We ran r2SCAN+rVV10 on a neutral Cu vacancy in ZrCu4Ag in F-43m and found that its total magnetic moment difference (cell with one vacancy minus perfect cell) is 0.00 μ_B.

When a neutral Au vacancy in tetragonal In₂Au₂Sr in #129 is calculated with r2SCAN, the total magnetic moment difference (cell with one vacancy minus perfect cell) is 0.00 μ_B.